Simulation summary

formula  theory  remark  E(substitutional N) − E(most stable N state there) [eV]  energy of N in the interstitial position above its ground-state configuration there [eV]
grain-boundary diffusion of N in the Σ9 (114)[11̄0] symmetric tilt boundary of bcc W  RPBE  the same calculation in r2SCAN missed its lab check  1.18  0.00